Calculated properties

Mo<sub>6</sub>NbTaTi<sub>4</sub> (space group Cm, #8)
functional: DFT-r2SCAN
average distance between Nb and its 14 nearest neighbours: 2.952 Å
average distance between Ta and its 14 nearest neighbours: 2.950 Å

Ta5Nb3Au2 (space group Amm2)
functional: DFT-r2SCAN
average distance between Nb and its 14 nearest neighbours: 3.041 Å

Cu<sub>8</sub>NbTaTi<sub>2</sub> (space group C2/m, #12)
functional: DFT-r2SCAN
average distance between Nb and its 14 nearest neighbours: 2.731 Å
average distance between Ta and its 14 nearest neighbours: 2.726 Å

PtNb<sub>2</sub>Ta<sub>2</sub> (space group Cm, #8)
functional: DFT-r2SCAN
average distance between Nb and its 14 nearest neighbours: 3.006 Å
average distance between Ta and its 14 nearest neighbours: 3.008 Å